| compound | symmetry | method | Ga 4p electron count per atom (filled states) | DOS-weighted average of E − EF over occupied Ga 4p states [eV] |
|---|---|---|---|---|
| YZnGa3 | C2 | r2SCAN | 2.5 | -4.10 |